According to transition-state theory on r2SCAN+rVV10 (no better than guessing on published processes), the initial uptake of tetrakis(dimethylamido)hafnium after the inhibitor (dimethylamino)trimethylsilane (100 Pa; a full layer wherever it stays) on bare W(110) versus amorphous Si3N4 with 4.3 F and 4.3 NH per nm² (precursor pressure at the surface 10 Pa) (remark: this method missed its lab check on sticking probabilities; first steps on ideal surfaces, not a film's selectivity; one patch of a glass that a learned potential made; the slab has a lower form; this approach missed its lab check on selectivity; uptake on W(110) may be too high) has a log10 of the uptake rate on W(110) over that on fluorinated Si3N4 (150 °C) of -10.9, a log10 of the uptake rate on W(110) over that on fluorinated Si3N4 (250 °C) of -9.0 and a log10 of the uptake rate on W(110) over that on fluorinated Si3N4 (350 °C) of -7.7.